DFT (r2SCAN) gives Ba3CaSr2Fe2O12 in P-4 (remark: doubtful: the cell and its end members may not have kept one structure) an energy of mixing from Ba2SrFeO6 and Ca2SrFeO6 in the I4/m structure of 24.59 meV/atom.